We ran DFT-r2SCAN on the molybdenum platinum copper nitride Mo₃PtCuN in P2₁3, No. 198 and found that its states at the Fermi level is 0.31 per eV per atom. We ran DFT-r2SCAN on YAgAu in P4/nmm and found that its absorption of a small sphere in water (400 to 700 nm) is 17 μm²/μm³ and its absorption of a small sphere in water (700 to 1350 nm) is 7.0 μm²/μm³. We ran DFT-r2SCAN on MgRh₂Zn₂ intermetallic in P4/mbm, No. 127 and found that its shear modulus is 57.0 GPa, its Young's modulus is 151 GPa, its Poisson ratio is 0.33, its density is 8.25 g/cm³, its hydrostatic bulk modulus is 145 GPa and its universal anisotropy index is 0.52. We ran r2SCAN+U on the molybdenum oxide Mo₂O₃ in R3̄c, No. 167 and found that its net magnetic moment is 0.00 μB/atom. When the lanthanum nickel oxide La₁₆Ni₈O₃₃ in I4̄, No. 82 is calculated with r2SCAN+U, the nearest neighbours (Ni–O) is 1.94 Å and the nearest neighbours (La–O) is 2.33 Å. When Zr4Ge2CN in P-3m1 is calculated with DFT-r2SCAN, the theoretical band gap is 0.00 eV. When the yttrium cobalt nickel silicide Y₂CoNiSi₄ in Amm2, No. 38 is calculated with DFT-r2SCAN, the states at the Fermi level per eV per atom of its element (Y 4d) is 0.48, the states at the Fermi level per eV per atom of its element (Co 3d) is 0.62, the states at the Fermi level per eV per atom of its element (Ni 3d) is 0.32 and the states at the Fermi level per eV per atom of its element (Si 3p) is 0.20. We ran DFT-r2SCAN on Cu₃VTe₂S₂ in Cmm2, No. 35 and found that its hole mass (along a) is 0.37 m_e, its hole mass (along c) is 0.59 m_e and its hole mass (along b) is 0.79 m_e.